Si0.5Ge0.5(100) with all dimers as OH–Si–Ge–H, alternating in orientation along the row, F atom (in C4F6; bonded to C; F-C 1.31 Å; one of 3 alike) of reacted hexafluorobutadiene (inserted into a surface Ge-Si bond), coverage 0.82 × 10¹⁴ cm⁻² / r²SCAN ΔSCF on r²SCAN+rVV10 geometries (remark: not checked against measurements; one random arrangement of the alloy; other products may be lower) / ΔEIS(F 1s) relative to F bonded to C in gaseous C4F6, averaged over 6 such F atoms: -0.13 eV